Calculated properties

Formula & Space group & System & Method & Remark & Result \\
\hline
FeNiB2 & Pmn21 & (010) surface, 5.2 Å film & PET-OMat-S (machine-learned potential) & - & surface energy σ 2.09 J m-2 \\
Al$_2$AsP & R-3m & - & r²SCAN & doubtful: it includes the strain energy of another functional's geometry & ΔH$_f$ -0.32 eV atom⁻¹ \\